rhombohedral MoSi<sub>2</sub>N<sub>4</sub> (R3m) was studied in r2SCAN, where its net magnetic moment μ equals 0.00 Bohr magnetons per atom.

Within r2SCAN, orthorhombic yttrium nickelate perovskite is found to have a net magnetic moment μ of 0.20 Bohr magnetons per atom.